First-principles data

Calculations on the (110) TiNaCs2Cl6 surface (Fm-3m) (14.6-Å-thick slab) with LDA yield a WF of 3.92 eV.
Calculations on the (0001) Mo3Nb2 surface (R-3m) (9.2-Å-thick slab) with r²SCAN+rVV10 yield a WF of 3.97 eV.
With r2SCAN, we obtain for the (110) surface of TiW2Mn (F-43m) (10.8 Å film) (remark: doubtful) a WF of 4.74 eV.
Calculations on the (111) surface of Cu3Sn (Pm-3m) (8.8 Å film) with rMS-RPBEl yield a WF of 4.47 eV.
With PBEsol, we obtain for the (10-10) surface of YNi2Ge (P63/mmc) (10.5 Å film) a WF of 3.50 eV.
With PBEsol, we obtain for the (100) ZnRuBaP surface (P4/nmm) (4.0-Å-thick slab) a WF of 3.32 eV.
With TM, we obtain for Fe substituting for V in a sheet of TiV2Se6 (1 in 6) (remark: doubtful) a WF of 5.09 eV.
Calculations on the (100) Ti2CoSi2 surface (P4/mbm) (11.8-Å-thick slab) with PBEsol yield a WF of 4.08 eV.
Calculations on the (10-10) surface of VMoP2 (P-3m1) (10.9 Å film) with PBEsol yield a WF of 4.83 eV.
Calculations on the (001) CoRh4V4 surface (I4/mmm) (7.3-Å-thick slab) with r²SCAN+rVV10 yield a WF of 4.57 eV.
With HSEsol, we obtain for the (110) In3PdSc4 surface (P4/mmm) (7.0-Å-thick slab) a WF of 3.99 eV.
Calculations on the (110) AgLa2Sr surface (P4mm) (5.3-Å-thick slab) with HSE06 (remark: doubtful) yield a WF of 2.49 eV.
With LDA, we obtain for a two-dimensional crystal of VHfS2Se2 (Pm) (2L) (remark: doubtful) a WF of 5.86 eV.
Calculations on the (010) TiSi surface (Cmcm) (9.3-Å-thick slab) with vdW-DF2 yield a WF of 3.89 eV.
Calculations on the (10-11) surface of Fe3Al (P63/mmc) (9.0 Å film) with PBEsol yield a WF of 4.28 eV.
Calculations on the (101) ZrScSe surface (P4/nmm) (10.4-Å-thick slab) with WC yield a WF of 2.87 eV.
With HISS, we obtain for the (10-11) surface of Ni4Zn (R-3m) (4.3 Å film) (remark: doubtful: the cells may differ in a second way, such as a distortion that only some of them made, so their differences needn't come from the stated change) a WF of 4.12 eV.
With r2SCAN, we obtain for the (110) surface of Ti5Ru4Ga (P4/mmm) (6.5 Å film) a WF of 4.62 eV.
Calculations on the (110) Mo3Nb2Ta surface (P4/mmm) (4.5-Å-thick slab) with v2-sregTM yield a WF of 4.56 eV.
With SOGGA, we obtain for the (001) surface of NiBi2O6 (P42/mnm) (9.8 Å film) a WF of 5.17 eV.
Calculations on the (10-10) Al3MnY3Si2 surface (P-62m) (17.7-Å-thick slab) with r2SCAN (remark: not the ground state) yield a WF of 2.96 eV.
With PBEsol, we obtain for a film, in (100) orientation, of ZrMn2Ge2 (ca. 8 Å thick, in the ordered crystal's own setting, outermost Mn sites occupied by Ti) a WF of 4.61 eV.
Calculations on the (10-11) Sn6GaIn8 surface (R-3) (13.6-Å-thick slab) with HSE06 yield a WF of 4.01 eV.
With WC, we obtain for a film, in (110) orientation, of CdPd (approx. thickness 11 Å, Hg instead of the outermost Cd) (remark: doubtful) a WF of 4.45 eV.
Calculations on a P substitutional on Te (next to 2 V and 1 Zr) in a sheet of V2ZrTe6 (1 of 18 replaced) with PBEsol yield a WF of 4.83 eV.
Calculations on the (110) Co3Si surface (Cmcm) (14.2-Å-thick slab) with r2SCAN yield a WF of 4.37 eV.
Calculations on the (110) MgSrBa2 surface (P4/mmm) (12.2-Å-thick slab) with PBEsol yield a WF of 2.57 eV.
With rev-vdW-DF2+U, we obtain for the (110) TmMg surface (Pm-3m) (5.4-Å-thick slab) a WF of 3.45 eV.
With PBEsol, we obtain for a neutral Sc monovacancy (next to 2 I and 4 S) in a sheet of ordered ScSBr0.5I0.5 (36-atom supercell) (remark: doubtful) a WF of 6.18 eV.
Calculations on the (101) Ti5Te4 surface (I4/m) (6.9-Å-thick slab) with PBEsol yield a WF of 3.72 eV.
Calculations on the (11-20) SnPd4Sc2Mg surface (R-3m) (9.1-Å-thick slab) with vdW-DF2 yield a WF of 4.19 eV.
With HISS, we obtain for a film, in (001) orientation, of Sn2In2Mg5 (slab thickness of about 12 Å, surface indexed in the ordered cell) a WF of 3.69 eV.